crystal & symmetry & case & theory & remark & electric quadrupole interaction constant eQV_zz/h of O-17 [MHz] & net spin within the atom's Voronoi cell [electrons] \\
\hline
hafnium oxide & No. 29 & yttrium–silicon complex (YHf–SiHf), charge 0, spin 1/2, about C1 symmetry, nucleus: O with 1 Si at 1.71 Å and 3 Hf at 2.28 to 2.72 Å, 2.53 Å from the atom with the most spin & r2SCAN on HSE06 geometries & a lower, rearranged state exists; the electron may be partly the host's own & -4.30 & 0.032 \\